Formula & Space group & Theory & Remark & Bandgap difference (lowest direct − fundamental, DD-r2SCANH) [eV] \\
\hline
Sc2(SeO3)3 & P63/m & DD-r²SCANH with spin-orbit coupling & - & 0.11 \\
scandium indium sulfide ScInS$_3$ & Cmc2$_1$ & DD-r²SCANH with spin-orbit coupling & - & 0.11 \\
CdAlSbTe & Pmn2$_1$ & DD-r²SCANH with spin-orbit coupling & - & 0.00 \\
scandium titanium oxide Sc$_2$TiO$_5$ & Cmcm & DD-r²SCANH & - & 0.09 \\
NdTa3O9 & P21/m & DD-r²SCANH & 4f levels left out & 0.18 \\
niobium oxyphosphate (NbO(PO$_4$)) & Cc & DD-r²SCANH with spin-orbit coupling & - & 0.12 \\
Mg$_2$ZnSe$_2$S & Cmc2$_1$ & DD-r²SCANH with spin-orbit coupling & - & 0.00 \\
La$_3$Sb$_5$O$_{12}$ & I$\bar{4}$3m & DD-r²SCANH with spin-orbit coupling & - & 0.02 \\